DFT (r2SCAN) run on Cu3Ca3P2Sb in P-62m, no. 189 finished: calculated energy gap = 0.00 eV
DFT-PBEsol run on AgBi3O4Br2 in Amm2, (110) surface, 7.8 Å film finished: calculated energy gap = 1.68 eV
DD-r2SCANH run on MgInGaO4 in Imma finished: calculated maximum bandgap in the neighbourhood of the Fermi energy = 4.751 eV, calculated electronic gap between occupied and empty levels = 4.751 eV
hybrid DFT (HSE06) run on IrFe2 in C2/m, no. 12, (001) surface plane, 11.7 Å thin film finished: DOS within ~0.2 eV of EF = 0.402 states/eV per atom, near-EF spin polarization = -38.47 %, largest local spin magnetic moment μ_spin = 3.382 Bohr magnetons
DFT (r2SCAN) run on VLi7N4 in P4_2/nmc, no. 137, neutral lithium vacancy (next to 5 Li, 4 N and 1 V), supercell size: 48 atoms finished: net magnetic moment of the simulation cell (spin only) = 0.957 Bohr magnetons, largest local spin magnetic moment μ_spin = 0.218 Bohr magnetons
DFT (r2SCAN) run on ErH3O3 in P63/m, (0001) surface, 7.0 Å film (remark: not the ground state) finished: total magnetic moment per atom = 0.43 Bohr magnetons per atom
SOGGA run on In4AuNi2, (10-11) film, ~7 Å thick, indexed on the ordered crystal's axes finished: work function Φ = 4.03 eV
MS1 run on GeP in R-3m, no. 166, sheet, N = 2 layers finished: electron affinity = 4.47 eV
DFT-PBEsol run on Cu6Pd in R-3m, no. 166, platinum-on-copper substitution (site 3 of 3), 1 out of 24 finished: energy of substitution = -0.48 eV
PET-OMAD-S (machine-learned potential) run on Zn2Ca3Ge4 in C2/m, no. 12 finished: volume per atom = 20.6 Å^3/atom
r2SCAN+rVV10 run on Nb10Se3O in Amm2, no. 38 (remark: doubtful: it includes the strain energy of another functional's geometry) finished: heat of formation = -0.62 eV/atom
r2SCAN+SOC run on L13 CuPt3, neutral copper on the platinum site (next to 4 Cu and 8 Pt), supercell size: 32 atoms finished: DOS within ~0.4 eV of EF = 0.832 states/eV per atom